Calculated properties

At the DFT (PBEsol) level, Zr2Ni (space group I4/mcm) (uniaxial strain ∥ [100]: +2.4%, transverse dimensions constant) shows a bulk resistivity at room temperature of 79.1 μΩ-cm.